DFT results

Crystal  Space group  System  Theory  Remark  Result  measured
tetragonal Li3SbS4  I-42m, #121  -  r²SCANh  -  calculated direct gap E_g^dir 3.40 eV; D_calc 2.59 g/cm3  -
rhombohedral Mg4NiO5  R-3m, #166  -  PET-OMat  -  thermal pressure coefficient at 300 K from a machine-learning potential 5.26 MPa/K  -
monoclinic TiCl3  C2/c, #15  -  r²SCAN+U  -  magnetization M 0.25 μB/atom  -
monoclinic Hg2AuGaO4  P2/m, #10  -  DFT (r2SCAN)  -  D_calc 10.20 g/cm3; ΔE vs. competing phases 103 meV/atom; energy of cohesion 3.10 eV/atom  -
orthorhombic CoSiN2  Pna21, #33  -  DFT (r2SCAN)  -  formation enthalpy -0.71 eV/atom  -
TiCrAs  P-62m  -  r²SCAN+rVV10  -  magnetization M 0.69 μB/atom  -
tetragonal Na2CuCl2F2  I4/mmm, #139  -  r²SCAN+rVV10  the magnetic order is undecided  magnetization M 0.14 μB/atom  -
cubic MgFeNi6C  F-43m, #216  -  DFT (r2SCAN)  -  V/N 10.7 Å³/atom  -
tetragonal TmRh4B4  P42/nmc, #137  -  DFT (PBE)  -  K_0 234 GPa  -
triclinic AgMnO3  P-1, #2  -  r²SCAN+U  -  D_calc 6.23 g/cm3; ΔE vs. competing phases 45 meV/atom; Fermi-level density of states 0.06 per eV per atom  -
BeClF  P41  -  r²SCANh  -  V/N 17.6 Å³/atom  -
tetragonal LaNi4Sn2  I4/mcm, #140  -  DFT (PBE)  -  V/N 17.2 Å³/atom  -
hexagonal Ca2Pd9B6  P6/mmm, #191  -  DFT (r2SCAN)  -  magnetization M 0.00 μB/atom  -
rhombohedral Th3Au4  R-3, #148  -  DFT (r2SCAN)  -  D_calc 14.26 g/cm3; ΔE vs. competing phases 0 meV/atom; energy of cohesion 5.22 eV/atom; Fermi-level density of states 0.89 per eV per atom  -
triclinic K6Na3Rh2O9  P-1, #2  -  DFT (r2SCAN)  -  maximum local magnetic moment 1.32 Bohr magnetons; magnetic polarization J 0.00 T; ferromagnetic stabilization energy relative to the lowest competing magnetic order -21 meV per magnetic atom  -
RbZn4SbAs2  P4/nmm  -  DFT (r2SCAN)  -  formation enthalpy -0.33 eV/atom  -
CsPbI3  P63/mmc  -  hybrid DFT (HSE06)  -  calculated direct gap E_g^dir 3.22 eV  -
orthorhombic LiNiRh2  Imm2, #44  -  DFT (r2SCAN)  -  magnetization M 0.00 μB/atom  -
monoclinic ErB3O6  P21, #4  -  DFT (PBE)  -  V/N 8.6 Å³/atom  -
Sr2FeSbO6  I4/m  transition: Néel  r²SCAN+U fit to orders, Monte Carlo  -  antiferromagnetic ordering temperature T_N by total-energy mapping 42 K  Sr2FeSbO6 (perovskite): Néel temperature 36 K
BaPbF6  R-3  -  r²SCAN+rVV10  -  D_calc 6.52 g/cm3; ΔE vs. competing phases -24 meV/atom; energy of cohesion 4.34 eV/atom  -
LiCoSe  P4/nmm  -  r²SCAN+rVV10  -  D_calc 5.42 g/cm3; energy of cohesion 3.70 eV/atom  -
TlMnSe2  P-3m1  -  DFT (r2SCAN)  -  D_calc 7.18 g/cm3; energy of cohesion 3.25 eV/atom; Fermi-level density of states 0.31 per eV per atom  -
trigonal Mg2Mn2AsCl5  P-3m1, #164  -  r²SCAN+U+rVV10  -  calculated direct gap E_g^dir 0.74 eV  -